Calculated properties

formula & symmetry & theory & V/N [Å^3/atom] \\
\hline
TiTaAl2 & I4/mmm & RPBE & 17 \\